Calculated properties

formula, space group, case, method, remark, result
beta-Ga2O3, C2/m, "N on O's site next to N on O's site, charge +1, spin 1/2, on the O site with 3 Ga at a mean 1.87 Å and the O site with 3 Ga at a mean 1.87 Å, about C2h symmetry, nucleus: Ga with 4 O at 1.83 to 1.86 Å, 4.16 Å from the atom with the most spin, mean of 4 alike", HSE06 hybrid DFT, this charge is never the stable one, nuclear quadrupole coupling constant (NQCC) of gallium-69 16.5 MHz; asymmetry parameter η 0.50; net spin within the atom's Voronoi cell 0.000 electrons
hexagonal gallium(III) nitride, -, "hydrogen–iron defect pair (H_i–Fe_Ga), charge 0, spin 2, about Cs symmetry, nucleus: Ga with 4 N at 1.92 to 1.96 Å, 3.25 Å from the atom with the most spin, mean of 2 alike", r2SCAN on HSE06 geometries, -, nuclear quadrupole coupling constant (NQCC) of gallium-69 -4.99 MHz; net spin within the atom's Voronoi cell 0.012 electrons
monoclinic IGZO, "P2/m, monoclinic", "vacancy–lithium defect pair (V_O–Li_Zn), Ga and Zn ordered in rows, charge 0, spin 1/2, on the O site with 3 In and 1 Zn at a mean 2.12 Å, about Cs symmetry, nucleus: Ga with 5 O at 1.86 to 2.14 Å, 3.61 Å from the atom with the most spin, mean of 2 alike", HSE06 hybrid DFT, this charge is never the stable one, nuclear quadrupole coupling constant (NQCC) of gallium-69 14.5 MHz; asymmetry parameter η 0.11; net spin within the atom's Voronoi cell 0.005 electrons; spin-up minus spin-down s occupation in the atom's PAW sphere 0.003 electrons; spin-up minus spin-down p occupation in the atom's PAW sphere 0.002 electrons; Nd↑ − Nd↓ in the atom's PAW sphere 0.001 electrons